We ran HSE06 on the (110) surface plane of Zn3Sn2O7 in Cmc21 (O-terminated, with Zn beneath, from the bulk band edges) and found that its E_vac − E_VBM is 8.4 eV. We ran HSE06 on the (001) surface plane of Zr2Ni2InSb in I-42d (terminated by a half layer of Ni, with Zr2InSb beneath, from the bulk band edges) and found that its E_vac − E_VBM is 4.4 eV. When the (10-10) surface plane of CaMg5As4 in P-3m1 (terminated by a half layer of CaMg, with Mg2As2 beneath, from the bulk band edges) is calculated with r2SCAN, the E_vac − E_VBM is 3.4 eV. When the (001) surface of LaVO4 in P21/c (ending in O over 2 O, from the bulk band edges) is calculated with r2SCAN, the E_vac − E_VBM is 7.8 eV. When the (11-20) surface of MnCN2 in R-3m (ending in MnCN2 over MnCN2, from the bulk band edges) is calculated with r2SCAN, the E_vac − E_VBM is 4.5 eV. When the (01-15) surface plane of Ba2MgB6O12 in R-3 (terminated by 2 O, with O beneath, from the bulk band edges) is calculated with HSE06, the E_vac − E_VBM is 7.7 eV. We ran HSE06 on the (100) surface of Ag2HgGeTe2S2 in C2 (ending in Ag over Te, from the bulk band edges) and found that its E_vac − E_VBM is 5.2 eV. We ran r2SCAN on the (010) surface plane of K4P2S6·4H2O in P21/c (K-terminated, with KS beneath, from the bulk band edges) and found that its E_vac − E_VBM is 4.7 eV. When the (10-10) surface plane of YAl3Cl12 in P3112 (terminated by 2 Cl, with 2 Al, 4 Cl, 2 Cl, Y (out of YCl2) and 4 Cl beneath, from the bulk band edges) is calculated with r²SCAN+rVV10, the E_vac − E_VBM is 8.9 eV. When the (106) surface of beta-TeO2 in Pbca (ending in O (out of TeO) over TeO (out of TeO2), O, O (out of TeO2), Te (out of TeO) and TeO, from the bulk band edges) is calculated with r²SCAN+rVV10, the E_vac − E_VBM is 6.2 eV. When the (10-10) surface plane of GaGeO3 in P-31m (GaO2-terminated, with Ge2O2 beneath, from the bulk band edges) is calculated with r2SCAN, the E_vac − E_VBM is 6.9 eV. When the (021) surface plane of Ba3MnSb2O9 in C2/c (BaO-terminated, with a half layer of Mn and Ba2O6 beneath, from the bulk band edges) is calculated with r²SCAN+U, the E_vac − E_VBM is 3.4 eV.